Computed values

When PdRuF6 (R-3) is calculated with GGA-PBEsol (remark: doubtful), the N(E) within ~0.2 eV of EF is 0.759 states/eV per atom and the electron spin polarization in an energy window around EF is 19.64 %.
We ran HSEsol on a (110) film of Co2ZnSi (about 11 Å thick (on the ordered crystal's own axes), with Ir for the outermost Co) and found that its N(E) within ~0.2 eV of EF is 0.307 states/eV per atom.
When the (10-10) Ag3Pd2Mg3 surface (P-62m) (6.3 Å film) is calculated with HSE06 hybrid DFT (remark: doubtful), the N(E) within ~0.2 eV of EF is 0.348 states/eV per atom.
We ran optPBE-vdW on the (001) In2Te surface (C2/m) (18.5 Å film) and found that its N(E) within ~0.2 eV of EF is 0.311 states/eV per atom.
When the (100) Ga2Mn2Sc2C surface (C2/m) (4.3 Å film) is calculated with r2SCAN meta-GGA, the N(E) within ~0.2 eV of EF is 0.584 states/eV per atom, the electron spin polarization in an energy window around EF is 37.39 % and the maximum spin magnetic moment on a single atom is 3.657 μB.
When the (100) SnIn2Ag2 surface (P4/mbm) (12.3 Å film) is calculated with HSE06 hybrid DFT (remark: doubtful), the N(E) within ~0.2 eV of EF is 0.307 states/eV per atom.
We ran BEEF-vdW on Ga5NiPdSr (Imm2) and found that its N(E) within ~0.2 eV of EF is 0.302 states/eV per atom.
When the (010) PdIrLa2 surface (Amm2) (5.9 Å film) is calculated with mBEEF, the N(E) within ~0.2 eV of EF is 0.695 states/eV per atom.